DFT results

Calculations on a defect pair of tantalum on the hafnium site and carbon on the oxygen site in orthorhombic hafnium dioxide (Pca21, #29) (charge 0, spin 1/2, on the O site with 3 Hf at a mean 2.10 Å, about C1 symmetry, nucleus: Hf with 6 O at 2.04 to 2.27 Å and 1 C at 2.24 Å, 2.24 Å from the atom with the most spin) with HSE06 (remark: hardly checked against measurements for such a metal; this charge is never the stable one; the electron may be partly the host's own; the isotropic part lacks core polarization) yield a ¹⁷⁷Hf HFC principal value Aii (lowest in magnitude) of -9.82 MHz, an intermediate-magnitude principal value of the ¹⁷⁷Hf hyperfine tensor of -12.2 MHz and a largest-magnitude principal value of the ¹⁷⁷Hf hyperfine tensor of -12.6 MHz.